Simulation summary

crystal  space group  functional  computed widest DOS gap near the Fermi level E$_F$ [eV]  computed energy gap between occupied and unoccupied states [eV]
GaAlBP3  P3m1  N12-SX  1.781  1.781